VC10N2H8F3 (I222) was studied in r²SCAN+rVV10 and HSE06, where its single-crystal elastic constant C11 equals 81.7 GPa, its single-crystal elastic constant C12 equals 11.5 GPa, its single-crystal elastic constant C13 equals 5.6 GPa, its single-crystal elastic constant C22 equals 42.4 GPa, its single-crystal elastic constant C23 equals 9.5 GPa and its single-crystal elastic constant C33 equals 260 GPa.